| formula | case | functional | remark | result |
|---|---|---|---|---|
| bcc Mo(110) / D513 Pd2Al3(11-20) junction | stacking from bottom to top, 11:2 coincidence cell, strain ≤ 0.6%, close-packed rows rotated by 8° from one crystal to the next | PBEsol + Landauer transport | the same calculation in r2SCAN missed its lab check on sharp joins of pure metals; an idealized interface | specific resistance 2.34 fΩ m²; average electron reflection coefficient, incident from the bottom Mo 77.2 %; averaged electron reflection probability from the overlying Pd2Al3 side 50.4 %; ballistic Landauer conductance per unit area 0.2731 ×10¹⁵ S/m² |
| gaseous SiO(OH)2 | name: dihydroxooxosilicon | binary-encounter-Bethe (BEB) theory on Hartree-Fock orbitals with an ωB97M-V threshold | not checked against measurements | Maxwellian-averaged ionization rate coefficient at an electron temperature of 2 eV 9.7e-17 m³/s; Maxwellian-averaged ionization rate coefficient at an electron temperature of 3 eV 9.2e-16 m³/s; Maxwellian-averaged ionization rate coefficient at an electron temperature of 5 eV 6.9e-15 m³/s; Maxwellian-averaged ionization rate coefficient at an electron temperature of 10 eV 4.1e-14 m³/s |